Calculated properties

When Ga2Li2S6Si [Cc] (same cell size and shape as Li2In2SiS6) is calculated with DFT-HSE06, the elastic Debye temperature is 322.0 K.

We ran DFT-PBEsol on Ti2FeCu [P4/mmm] and found that its elastic Debye temperature is 386.4 K.

When Co2HfMoSi4 [Pmmm] is calculated with DFT-HSE06, the elastic Debye temperature is 311.9 K.

When TiAl6 [C2/m] is calculated with DFT-PBEsol, the elastic Debye temperature is 403.8 K.

We ran DFT-PBEsol on Cd4S3Se3Sn2 [Cm] and found that its elastic Debye temperature is 253.7 K.

When TaRhCu2Ni2 [Imm2] is calculated with DFT-HSE06, the elastic Debye temperature is 397.7 K.

We ran DFT-PBEsol on CHf2 [P-3m1] (same cell size and shape as Ta2C) and found that its elastic Debye temperature is 368.6 K.

We ran PET-OMat-S (machine-learned potential) on MnRh2Zr [P4/mmm] and found that its elastic Debye temperature is 366.8 K.

We ran DFT-PBEsol on NbV5 [Cmmm] and found that its elastic Debye temperature is 316.8 K.

When Fe3Pd4Si [I4/mmm] is calculated with PET-OMat-S (machine-learned potential) (remark: not the ground state), the elastic Debye temperature is 320.4 K.

We ran DFT-PBEsol on HfRh [P4/mmm] (on the lattice of TiRh) and found that its elastic Debye temperature is 285.4 K. In experiments on unstrained HfRh (phase not stated), the Debye temperature is 270 K (calorimetric, annealed 3 h at 1600 °C, low-temperature specific heat).

When MgIn2Se2Te2 [C2] is calculated with DFT-HSE06, the elastic Debye temperature is 178.3 K.

We ran DFT-r2SCAN on Mn3Si [Pm-3m] (same cell size and shape as Mn3Ge) and found that its elastic Debye temperature is 495.1 K.

We ran DFT-HSE06 on BaCdGa2Zn [Imm2] (same cell size and shape as BaZnInGa2) and found that its elastic Debye temperature is 256.4 K.

We ran SevenNet-0 (machine-learned potential) on InTe2Y [P4/mmm] and found that its elastic Debye temperature is 164.4 K.

When InScTe2 [P-3m1] is calculated with WC, the elastic Debye temperature is 197.7 K.